Calculated properties

Q: What does DFT-r2SCAN give for V_As + H near the Al2O3/In0.5Ga0.5As(001) interface with cation termination (2.0 Å from interface 1 into the In0.5Ga0.5As, whose upper (001) face is cation-terminated and abuts Al2O3) (remark: one site in one model; includes a wider rearrangement of the stack; not checked against measurements)?
A: The Eb (>0 bound) vs. interstitial H at 7.3 Å in In0.5Ga0.5As, EF = E_VBM(In0.5Ga0.5As) is 0.71 eV, the binding energy (positive if bound) relative to interstitial H 7.3 Å into the In0.5Ga0.5As, Fermi level at mid-gap of In0.5Ga0.5As is 0.91 eV and the ΔEb (positive if bound) with respect to H_i 7.3 Å deep in the In0.5Ga0.5As, EF = E_CBM(In0.5Ga0.5As) is 1.10 eV.